DFT results

compound & symmetry & system & theory & calculated electronic band gap [eV] \\
\hline
tetragonal ZnMg2F6 & P42/mnm & - & DFT-HSE06 & 8.03 \\
tetragonal Os2BaAs2 & I4/mmm & - & DFT-r2SCAN & 0.00 \\
Gd7ScSi6O24 & R3 & - & DFT-HSE06 & 6.51 \\
monoclinic W6NbMnSr24N32 & Cm & ISPIN = 1 & r2SCANh & 1.80 \\
BaFeO4 & Pnma & - & r2SCAN+rVV10 & 1.62 \\
orthorhombic AlSi2C2N & Cmc21 & - & DFT-HSE06 & 4.05 \\
LiCu7Mo3O16(ClO4) & P1 & - & DFT-HSE06 & 3.12 \\
Na3AuO2 & P42/mnm & - & DFT-HSE06 & 3.01 \\